First-principles data

| compound | symmetry | case | theory | remark | result |
|---|---|---|---|---|---|
| GaN(10-10) with coadsorbed NH2 and H, one on each first-layer Ga and N atom, respectively | - | surface Ga atom (bonded to 3 N, and to O of the adsorbate; 1.9 Å below the adsorbate-free surface's top heavy atom) beside reacted O3 (split into H2NO (with NH2 from the slab, with no bond to the surface) and O2 (on Ga)), surface concentration Γ = 1.01 nm⁻² | r²SCAN ΔSCF on r²SCAN+rVV10 geometries | its lab check passed, but had no case like this; its calibration, in a metal, may not carry over; other products may be lower | Ga 2p3/2 binding energy (referenced to the vacuum level of the adsorbate-free surface, calibrated to one measured line) 1121.20 eV |
| zinc-blende SZn | F-43m | Cl_{i} diffusion, path: the lowest for long-range travel, charge -1 | r2SCAN meta-GGA | not checked against measurements | migration barrier at a hydrostatic volumetric strain of -1.5% 0.357 eV; migration barrier at a hydrostatic volumetric strain of +1.5% 0.439 eV; migration energy at -2% biaxial strain in the (001) plane for the most favorable orientation 0.310 eV; Em under [110] uniaxial stress at -1% strain (most favourable orientation) 0.304 eV; Em under [110] uniaxial stress at +1% strain (most favourable orientation) 0.338 eV |
| silicon dangling bond back-bonded to three carbon atoms near the interface of SiO2 with the (11-20) face of 4H-SiC | - | 0.8 Å into the 4H-SiC from interface 1, total charge 0, reaction: Si-H + H′2 → Si-H′ + HH′ | r2SCAN meta-GGA | one path at one site in one model; an end point may not be fully relaxed; the same calculation in HSE06 missed its lab check | forward activation energy 2.66 eV |
| amorphous mixed oxide of indium, gallium and zinc in the atomic proportions 1:2:1 | - | Ga atom (bonded to 4 O; to 5 O without the defect; 3.52 Å from the defect) at interstitial H (charge -1; as a hydroxyl; nearest metals In at 2.7 Å, In at 2.9 Å, Ga at 3.1 Å, Ga at 3.2 Å and In at 3.2 Å) | HSE06 on r²SCAN geometries | such values missed their lab check; a learned potential made the glass; metals trap two of the electrons, and in HSE06 such forms are almost never as stable as charge +1; includes a lasting rearrangement of the glass | gallium-71 quadrupolar coupling C_Q 11.2 MHz |
| zinc-blende CdTe | - | Re on the Cd site, overall spin moment 0 μB when the defect charge is +1, 1 μB when it is 0, metastable arrangement when it is 0 | r2SCAN meta-GGA | a lower electronic state was found; such barriers missed their lab check, and real ones can be far lower | classical barrier for electron capture at charge state +1 (configuration-coordinate diagram) 0.02 eV; Marcus activation energy for electron capture by the defect in charge state +1 0.02 eV; classical h⁺ capture barrier (CCD curve crossing, q_initial = 0) 0.95 eV; non-radiative hole-capture barrier by Marcus theory, starting from charge state 0 1.01 eV |
| monoclinic O2Zr | - | Ge–Ge complex (Ge_{Zr}–Ge_{Zr}), charge -1, spin 1/2, about C1 symmetry, nucleus: O with 3 Zr at 2.13 to 2.18 Å, 2.54 Å from the atom with the most spin | r²SCAN on HSE06 geometries | this charge is never the stable one; in a test radical the isotropic part was over 25% off the all-electron value | ¹⁷O isotropic hyperfine coupling constant -76.5 MHz; anisotropic part b of the ¹⁷O hyperfine interaction (A∥ = a_iso + 2b) -13.4 MHz |
| rutile GeO2 | - | N–N complex (N_{O}–N_{O}), charge +1, spin 1/2, about C1 symmetry, nucleus: O with 3 Ge at 1.85 to 1.93 Å, 2.43 Å from the atom with the most spin | PBEsol on HSE06 geometries | this charge is never the stable one | ¹⁷O isotropic hyperfine coupling constant -9.34 MHz; anisotropic part b of the ¹⁷O hyperfine interaction (A∥ = a_iso + 2b) -6.10 MHz; ¹⁷O nuclear quadrupole coupling e²Qq/h 7.15 MHz; site spin magnetisation (Voronoi-cell integration) 0.035 electrons |
| (100)-oriented Si0.5Ge0.5 with a 2×1 surface whose dimer atoms each carry one Cl | - | etch step (*Ge)GeCl3 → *GeCl + GeCl2(g) (GeCl2 leaving; once the site has reacted with 2 HCl), at the Ge initially bonded to Cl at 2.15, 2.15 and 2.16 Å and to Ge at 2.49 Å, breaking its 2.15 Å and 2.49 Å bonds, 1.22 nm² cell | r²SCAN+rVV10 | includes the strain of a crowded layer; may include the relief of strain in an etched pit; one random arrangement of the alloy | newly formed Ge–Cl bond distance in the product state 2.21 Å |
| amorphous mixed oxide of indium, gallium and zinc in the atomic proportions 3:2:1 | - | In atom (bonded to 6 O; 3.28 Å from the defect) at an O vacancy holding two H (charge +2; as one H on metal and a hydroxyl; the missing O was bonded to 2 In and 2 Ga; nearest metals Ga at 1.7 Å, In at 2.3 Å, In at 2.4 Å, Ga at 2.6 Å and In at 3.5 Å) | LAK on r²SCAN geometries | such values missed their lab check, which had only other elements; a learned potential made the glass | ¹¹⁵In quadrupolar coupling constant C_Q 215 MHz |
| amorphous In-Ga-Zn oxide (In:Ga:Zn = 5:1:6) | - | Zn atom (bonded to 4 O; 3.64 Å from the defect) at an O vacancy (charge +2; the missing O was bonded to 2 In and 2 Zn; nearest metals Zn at 2.1 Å, In at 2.2 Å, In at 2.3 Å, Zn at 2.4 Å and Zn at 3.2 Å) | r2SCAN meta-GGA | not checked against measurements; a learned potential made the glass; without the cell's charged background, about 0.2 eV higher per unit of positive charge; with the core hole its sign may differ | initial-state ΔBE(Zn 1s) vs. the Zn mean in the defect-free film 0.05 eV; Zn 1s BE shift (initial state only, same atom, defective minus pristine) 0.12 eV |
| gaseous PdOBr | - | name: bromooxopalladium | G0W0@ωB97X-D3(BJ)//ωB97X-D3(BJ) | not checked against measurements | EB of occupied level 1 (numbered from the HOMO, degenerate levels grouped) 10.2 eV; EB of occupied level 2 (numbered from the HOMO, degenerate levels grouped) 10.3 eV; EB of occupied level 3 (numbered from the HOMO, degenerate levels grouped) 10.9 eV; EB of occupied level 4 (numbered from the HOMO, degenerate levels grouped) 11.3 eV; EB of occupied level 5 (numbered from the HOMO, degenerate levels grouped) 12.1 eV; EB of occupied level 6 (numbered from the HOMO, degenerate levels grouped) 12.1 eV |
| cubic ordered Mg0.125Zn0.875Se | F-43m | Mo on the Zn site, chemically ordered alloy, 4b position with a first shell of 4 Se at a mean radius of 2.47 Å, each μ fixed at its elemental-phase value | HSE06 hybrid DFT | a hybrid suits this metal reservoir poorly; not checked against measurements | equilibrium charge state for a mid-gap Fermi level 1 e; ΔEf(q = +2) with the Fermi energy at the VBM 0.89 eV; ΔEf(q = +1) with the Fermi energy at the VBM 1.75 eV; ΔEf(q = -1) with the Fermi energy at the VBM 5.72 eV |
| bare Rh(111) | - | ordered monolayer of the thiol C12H23F3S (R-SH → RS* + ½ H2, R = 12,12,12-trifluorododecyl), 3.22 molecules per nm², 1 per cell | rev-vdW-DF2 | - | number of tail bonds in the gauche conformation 0 per cell; average number of bonds to the surface 3 per molecule; average S(molecule)–Rh(surface) bond distance 2.53 Å |
| NH3 adlayer on the Al-terminated NiAl (100) facet | - | lateral cell area: 1.0 nm² | RPBE//rev-vdW-DF2 | not checked against measurements | mean adsorption energy per adsorbate at 1.0 per nm² (negative values mean binding) -0.91 eV; mean adsorption energy per adsorbate at 2.0 per nm² (negative values mean binding) -0.87 eV; mean adsorption energy per adsorbate at 3.0 per nm² (negative values mean binding) -0.82 eV; mean adsorption energy per adsorbate at 4.0 per nm² (negative values mean binding) -0.75 eV; mean adsorption energy per adsorbate at 5.0 per nm² (negative values mean binding) -0.60 eV; mean adsorption energy per adsorbate at 6.0 per nm² (negative values mean binding) -0.52 eV |
| ferroelectric LiNbO3 | R3c | Mn on the Nb site | HSE06 hybrid DFT | less sure for a partly filled d or f shell; a charge may not be stable; the host's gap is unsure; this method missed its lab check | (2+/+) double donor level above the valence band 1.17 eV; (2+/+) double donor level below the conduction band 3.96 eV; (+/0) donor level above the valence band 1.24 eV; (+/0) donor level below the conduction band 3.89 eV; (0/−) acceptor level above the valence band 1.38 eV; (0/−) acceptor level below the conduction band 3.75 eV |
| an extra Y atom in amorphous Hf41Si11N48 | - | relaxed from the largest voids, mean over sites | r2SCAN meta-GGA | this method missed its lab check; a learned potential made the glass; some hops end in hardly any well; single hops understate the barrier to diffusion | migration barrier of the lowest-energy single hop, relative to its starting site 1.46 eV; saddle-point solution energy of the lowest-barrier hop vs. bulk Y 1.32 eV |